B2Fe5V12 in #127 was studied in DFT-r2SCAN, where its theoretical E_g equals 0.00 eV.
Within r2SCANh, CuO6TaW in #113 is found to have a theoretical E_g of 1.94 eV.
Hf2O5Ti in #62 was studied in r2SCAN+U, where its theoretical E_g equals 1.34 eV.
Within DFT-r2SCAN, Li4RhBeH4 in P4mm is found to have a theoretical E_g of 0.00 eV.
Within DFT-HSE06, Ba2F8Sn in #12 is found to have a theoretical E_g of 6.73 eV.
InOF in Pmmn was studied in r2SCAN+rVV10, where its theoretical E_g equals 2.09 eV.
AlHMn2O6 in #31 was studied in DFT-HSE06, where its theoretical E_g equals 2.57 eV.
FrRbKAs in F-43m was studied in DFT-HSE06, where its theoretical E_g equals 1.03 eV.
Within DFT-r2SCAN, C4Nb3Ti in #65 is found to have a theoretical E_g of 0.00 eV.
Within DFT-HSE06, BaCdO2 in #122 is found to have a theoretical E_g of 2.91 eV.
Sr3PbSe4 in I4/mmm was studied in DFT-HSE06, where its theoretical E_g equals 2.13 eV.
Ru3Pt3Ga in P1 was studied in DFT-r2SCAN, where its theoretical E_g equals 0.00 eV.
Within r2SCAN+rVV10, GeLiTe2 in #10 is found to have a theoretical E_g of 0.05 eV.
Within DFT-r2SCAN, InO2Ta in #2 is found to have a theoretical E_g of 0.00 eV.
Within DFT-r2SCAN, AgCaTe2 in #4 is found to have a theoretical E_g of 0.00 eV.
BiPtO4 in R-3m was studied in r2SCAN+rVV10, where its theoretical E_g equals 0.00 eV.
CsAlCl3 in R-3m was studied in DFT-r2SCAN, where its theoretical E_g equals 4.38 eV.
Heusler Fe2GeTi was studied in DFT-HSE06, where its theoretical E_g equals 1.77 eV.
ZnGe2(NH3)2(CH3)2S4 in I212121 was studied in DFT-HSE06, where its theoretical E_g equals 4.07 eV.
PtAlNbO6 in P-421m was studied in DFT-r2SCAN, where its theoretical E_g equals 1.60 eV.
Al4Mo3Ti9 in #25 was studied in DFT-r2SCAN, where its theoretical E_g equals 0.00 eV.
Ru2S3Se in #148 was studied in G0W0 with spin-orbit coupling, where its theoretical E_g equals 0.83 eV.
Within DFT-HSE06, NaCuSn2F10·2H2O in P1 is found to have a theoretical E_g of 1.84 eV.
Within DFT-HSE06, Mg3MoN4 in #12 is found to have a theoretical E_g of 2.92 eV.
Within DFT-HSE06, GaO3Tl in #194 is found to have a theoretical E_g of 1.75 eV.
Within DFT-HSE06, La3Mg6O28Sb7 in #2 is found to have a theoretical E_g of 3.09 eV.
Within DD-r2SCANH, holmium oxybromide (HoOBr) in #129 (remark: 4f levels left out) is found to have a theoretical E_g of 6.67 eV.
Within DFT-HSE06, aluminum antimonate (AlSbO4) in #155 is found to have a theoretical E_g of 3.70 eV.
Al2Ge2O7 in #15 was studied in DFT-HSE06, where its theoretical E_g equals 5.62 eV.
Within DFT-r2SCAN, CrMo2Si2 in #127 is found to have a theoretical E_g of 0.00 eV.
Within DFT-HSE06, Li5Mn2P3O6 in P2 is found to have a theoretical E_g of 1.32 eV.
Within DFT-HSE06, BaNb2O12Ra4Th in #12 (NSP calculation) is found to have a theoretical E_g of 4.68 eV.